DFT results

| crystal | symmetry | case | method | remark | result | experiment |
|---|---|---|---|---|---|---|
| ordered Ni₂Ge₀.₅Si₀.₅ | P4/mmm, #123 | - | PBEsol+DMFT | - | largest local d moment surviving at long times in the paramagnet 0.034 Bohr magnetons; maximum equal-time d-shell moment 0.986 Bohr magnetons; quasiparticle mass enhancement 1/Z 1.220 | - |
| Zr₂HfS₂Se₂Te₂ | Cm, #8 | -1.2% equibiaxial strain in (001) | rVV10 | - | cell volume per atom 26.9 A^3/atom | - |
| 1T-niobium diselenide | P3̄m1, #164 | at 8 GPa | BEEF-vdW | - | theoretical E_g 0.00 eV | NbSe2 (P63/mmc) at ambient pressure: band gap 0 eV (a metal, no gap) |
| LuTaO4 | P2/c | - | DFT (r2SCAN) | - | theoretical E_g^dir 4.961 eV | - |
| Zr3N2 | R-3m | at 3 GPa | DFT (PBEsol) | without LO-TO splitting | top zone-centre optical mode 505 cm^-1 | - |
| Mg2LiAg | Fm-3m | on the lattice of Mg2PtAg | hybrid DFT (HSE06) | - | theoretical E_g 0.00 eV | - |
| ZnMgSeS | P1, #1 | +1.2% equibiaxial strain in (001) | DFT (PBEsol) | - | static relative permittivity 9.9 | - |
| TiSiO4 | I-4 | +1.5% biaxial strain in the (001) plane | HSE12s | - | theoretical E_g 6.15 eV | - |